Compound  Space group  Case  Theory  Remark  E_form (EF at midgap) [eV]
Al7BN8  Cm, #8  Mo substitutional on Al, an ordered alloy, on the 4b site with 4 N neighbours at a mean 1.90 Å, in the growth that favours it most, with chemical potentials relative to the elements of 0 eV for Mo and -2.17 eV for Al  r2SCAN with HSE06 band edges  the host itself is unstable; the chemical potentials are unsure; not checked against measurements  2.08